SiO2/Si(110) (model 2), Si dangling bond (backed by three Si, a centre of the Pb family) near the interface, 2.2 Å into the Si from interface 2 | HISS (remark: one site in one model; the same calculation in HSE06 failed its lab check) | thermodynamic charge-state transition energy (+1/0) from the top of the silicon valence band: 0.32 eV | thermodynamic charge-state transition energy (0/-1) from the top of the silicon valence band: 1.17 eV